We ran r2SCAN on N diffusion along the coincidence interface of Mo(110) with N-terminated WC-type TaN(0001) (15:14 lattice match, 0.4° rotation, strains of 1.4% and -0.7% in TaN) (remark: this method missed its lab check; an idealized interface) and found that its segregation energy, E_seg, with respect to the most stable bulk site in Mo (negative for attraction) is -2.16 eV.

We ran PBEsol on H diffusion along the coincidence interface of Mo(001) with TiN(001) (8:9 lattice match, 45° rotation, strains of -0.7% and -0.7% in TiN) (remark: the same calculation in r2SCAN missed its lab check; an idealized interface) and found that its segregation energy, E_seg, with respect to the most stable bulk site in Mo (negative for attraction) is -0.83 eV.

When O diffusion along the coincidence interface of Mo(110) with N-terminated wurtzite AlN(000-1) (matched at 6:5 surface cells, rotated by 19.5°, AlN strained by 1.4% and -0.6%) is calculated with RPBE (remark: the same calculation in r2SCAN missed its lab check; an idealized interface), the segregation energy, E_seg, with respect to the most stable bulk site in Mo (negative for attraction) is -2.42 eV.

When H GB diffusion, Σ13 (510)[001] symmetric tilt boundary in bcc Mo is calculated with r2SCAN (remark: this method missed its lab check), the segregation energy, E_seg, with respect to the most stable bulk site in Mo (negative for attraction) is -0.99 eV.